Calculated properties

crystal, symmetry, method, DOS within ~0.4 eV of E_F [states/eV per atom]
Al6N5Sb, Cm, revTPSS, 0.104